Computed values

MgIn₂S₄ (magnesium indium sulfide) in I4̄2m / r²SCAN+rVV10 / energy above hull: 60 meV/atom / cohesive energy: 3.77 eV/atom / density: 3.65 g/cm³ [measured: MgIn2S4 (spinel, Fd-3m): density = 4.132 g/cm³ (X-ray density)]
C₉H₁₀Br₂N₂O₃ in P1̄ / HSE06 / calculated band gap: 4.21 eV
AlZrGe in Cmcm / r²SCAN / electrons per atom (filled shells, Zr 4d): 3.3 / band centre from the Fermi level (filled shells, Zr 4d): -2.21 eV / electrons per atom (filled shells, Al 3p): 2.1 / band centre from the Fermi level (filled shells, Al 3p): -3.08 eV / electrons per atom (filled shells, Ge 4s): 1.4 / band centre from the Fermi level (filled shells, Ge 4s): -8.65 eV
AlMnIr₂ in P4/mmm / r²SCAN / elastic constant (C11): 344 GPa / elastic constant (C12): 159 GPa / elastic constant (C13): 192 GPa / elastic constant (C33): 305 GPa / elastic constant (C44): 153 GPa / elastic constant (C66): 148 GPa